Calculated properties

- orthorhombic Nb5MoBiSb (Pmm2), (120) surface: r2SCAN meta-GGA specific surface energy 2.03 J/m2